Simulation summary

A sheet of HfSSe (space group P21/m) (1 layer) was studied in r2SCAN+D3(BJ), where its freestanding-film absorptance A(589 nm) equals 4.880 % and its freestanding-film absorptance A(193 nm) equals 15.04 %. Within r2SCAN+SOC, the (110) face of MoTiV2 (space group Fm-3m) (4.3 Å film) (remark: doubtful: it includes the strain energy of another functional's geometry) is found to have a specific surface energy of 2.38 J/m^2. Within MACE-MPA-0 (machine-learned potential), Co2Rh3Ru3 (space group Pmm2) is found to have a bulk modulus B_0 of 264 GPa. CoIn4Pd (space group P4/mmm) was studied in PBEsol, where its electronic density of states near the Fermi level (within about 0.4 eV) equals 0.605 states/eV per atom, its isotropic shear modulus μ (Hill approximation) equals 33.73 GPa, its Hill Young's modulus E_H equals 90.60 GPa, its C11 equals 138.5 GPa, its C12 equals 74.87 GPa and its C13 equals 74.67 GPa. KTaO3 (space group Amm2) was studied in r2SCAN (remark: doubtful), where its directional harmonic mean hole mass ⟨1/m_h*⟩⁻¹ equals 1.470 m0. Within r2SCAN, the (100) face of As4BeGe2Zn (space group I-4) (8.3 Å film) is found to have an electron affinity (EA) of 4.66 eV. Neutral O at an interstitial site (O(i)) in Rh4Ru (space group C2/m) (30-atom cell, Rh-rich) was studied in r2SCAN, where its defect formation energy equals 1.04 eV. HoPd2Si2 (space group I4/mmm) was studied in HSE12, where its electronic density of states near the Fermi level (within about 0.2 eV) equals 0.350 states/eV per atom, its spin polarization P close to the Fermi level equals -6.19 % and its largest atomic spin magnetic moment equals 4.045 μB. Experimentally, it has an ordered moment of 7.7 μB (for Ho). Pd incorporated on the Bi sublattice (PdBi) (site 2 of 2) in Bi2O4Sr (space group C2/m) (1 in 8) was studied in r2SCAN+rVV10, where its lattice parameter a equals 18.88 Å, its b equals 4.271 Å, its cell length c equals 5.910 Å, its average nearest-neighbor distance at the 4-coordinate dopant site equals 1.987 Å and its change in average atomic volume equals -4.250 %. Within HSE06, BiF6HgNa (space group P3) is found to have a lattice parameter a of 6.079 Å and a cell length c of 3.718 Å. A neutral missing Ga atom (VGa) (site 5 of 6) in AlGa6InSb8 (space group P1) (32-atom cell, from the pure elements) was studied in WC (remark: doubtful: it includes the strain energy of another functional's geometry), where its defect formation energy equals 2.00 eV. Within HSE06, the (110) face of Au3CaSn3 (space group P21/m) (8.0 Å film) is found to have a theoretical electronic band gap of 0.00 eV. Ag incorporated on the Mg sublattice (AgMg) in C2K2MgO6 (space group R-3m) (1 in 4) was studied in HSE06 (remark: doubtful: it includes the strain energy of another functional's geometry), where its substitution energy equals 7.33 eV. Within HSE06, Hf incorporated on the Cu sublattice (HfCu) in Cu2La2O5 (space group Pbam) (1 in 8) (remark: doubtful: it includes the strain energy of another functional's geometry) is found to have a substitution energy of -7.52 eV. Within HSE06, Ge4Li4LuPt4Y3 (space group P-43m) is found to have a theoretical electronic band gap of 1.08 eV. A neutral As-on-Ga antisite in GaAlAsSb (space group P-4m2) (32-atom cell, from the pure elements) was studied in PBEsol, where its defect formation energy equals 1.54 eV.